At the HSE06 level, ZnPbTe2 (P3m1) shows a volumetric mass density of 5.965 g/cm3, a mean nearest-neighbour distance of 2.816 Å, an a-axis length of 4.410 Å, a cell parameter along the c axis of 17.45 Å and a ⟨d⟩ from the Pb site to its 4 NNs of 3.156 Å.

According to HSE06, InAlMgGeO6 (R3) has a volumetric mass density of 5.517 g/cm3, a mean nearest-neighbour distance of 1.914 Å, an a-axis length of 5.008 Å, a cell parameter along the c axis of 13.92 Å and a ⟨d⟩ from the Ge site to its 6 NNs of 1.904 Å.

According to r2SCAN, ordered Cs0.5Rb0.5O (C2/c) has a volumetric mass density of 4.270 g/cm3, a mean nearest-neighbour distance of 2.183 Å, an a-axis length of 7.346 Å, a b lattice parameter of 7.531 Å, a cell parameter along the c axis of 7.070 Å and a lattice angle β of the conventional cell of 95.31 degrees.

According to PBEsol, SnPd4U (F-43m) has a volumetric mass density of 12.38 g/cm3, a mean nearest-neighbour distance of 2.799 Å, an a-axis length of 7.487 Å and a ⟨d⟩ from the Pd site to its 6 NNs of 2.647 Å.

At the PBEsol level, MgBeCd2Te4 (P3m1) shows a volumetric mass density of 5.156 g/cm3, a mean nearest-neighbour distance of 2.664 Å, an a-axis length of 4.407 Å, a cell parameter along the c axis of 14.71 Å and a ⟨d⟩ from the Cd site to its 4 NNs of 2.775 Å.

According to r2SCAN, YZnSb (P63/mmc) has a volumetric mass density of 6.607 g/cm3, a mean nearest-neighbour distance of 2.823 Å, an a-axis length of 4.531 Å, a cell parameter along the c axis of 15.61 Å and a ⟨d⟩ from the Sb site to its 3 NNs of 2.687 Å.

According to r2SCAN, Al4NiCoRu2 (Immm) has a volumetric mass density of 7.150 g/cm3, a mean nearest-neighbour distance of 2.501 Å, an a-axis length of 5.791 Å, a b lattice parameter of 5.844 Å and a cell parameter along the c axis of 11.74 Å.

According to r2SCAN, CoRbC4O4 (I-4) has a volumetric mass density of 2.456 g/cm3, a mean nearest-neighbour distance of 1.403 Å, an a-axis length of 8.237 Å, a cell parameter along the c axis of 5.110 Å and a ⟨d⟩ from the Rb site to its 4 NNs of 2.933 Å.